DFT results

Task: estimate the HSE06 result for a Fe atom occupying an Al lattice site (FeAl) in alpha-aluminum(III) oxide (charge 0, spin 5/2, about C3 symmetry, nucleus: Al with 6 O at 1.86 to 1.97 Å, 2.71 Å from the atom with the most spin) (remark: the isotropic part lacks core polarization).
Answer: smallest-magnitude principal value of the ²⁷Al hyperfine tensor -1.04 MHz, intermediate-magnitude principal component of A(²⁷Al) -1.04 MHz and ²⁷Al principal hyperfine constant A<sub>ii</sub> (largest in magnitude) 1.64 MHz

Q: What does HSE06 give for an As atom occupying a N lattice site (AsN) in aluminium nitride (charge +1, spin 1/2, about C3v symmetry, nucleus: Al with 4 N at 1.86 to 1.93 Å, 4.77 Å from the atom with the most spin, mean of 3 alike) (remark: the isotropic part lacks core polarization)?
A: The smallest-magnitude principal value of the ²⁷Al hyperfine tensor is 3.60 MHz, the intermediate-magnitude principal component of A(²⁷Al) is 3.85 MHz and the ²⁷Al principal hyperfine constant A<sub>ii</sub> (largest in magnitude) is 8.05 MHz.